First-principles data

- Sr2NiH5 (I4mm, #107), neutral hydrogen vacancy (site 2 of 2), supercell size: 32 atoms: PBEsol DOS within ~0.4 eV of EF 0.206 states/eV per atom, spin polarization ratio near the Fermi energy 0.62 %, net magnetic moment of the simulation cell (spin only) 0.927 Bohr magnetons, highest spin moment of any atom 0.371 Bohr magnetons
- ordered Hf0.5Zr0.5SeTe (P-3m1, #164), selenium-site bismuth (next to 3 Hf), 1 out of 16: optB88-vdW DOS within ~0.4 eV of EF 0.257 states/eV per atom
- NbIrNiZn (I-4m2, #119), nickel-site aluminum, 1 out of 8: HSE06 DOS within ~0.4 eV of EF 0.403 states/eV per atom
- AgCu3Al3 (R3m, #160), aluminum-site tin (next to 3 Ag and 9 Al), 16.7% Sn doping: LDA DOS within ~0.4 eV of EF 0.314 states/eV per atom
- Pd2CuIn4 (R-3m, #166), neutral indium vacancy (6-fold site), supercell size: 28 atoms: optPBE-vdW DOS within ~0.4 eV of EF 0.452 states/eV per atom
- MnFe2PtNi4 (Amm2): HSE06 DOS within ~0.4 eV of EF 0.227 states/eV per atom, spin polarization ratio near the Fermi energy 0.02 %, highest spin moment of any atom 4.051 Bohr magnetons
- Y3AuZn2 (P-3m1, #164), gold-site silver, 1 out of 6: HSE06 DOS within ~0.4 eV of EF 0.556 states/eV per atom
- NbFe2 (Fd-3m, #227), iron-site copper, 1 out of 16: HSE06 DOS within ~0.4 eV of EF 0.696 states/eV per atom, spin polarization ratio near the Fermi energy 31.85 %, highest spin moment of any atom 2.890 Bohr magnetons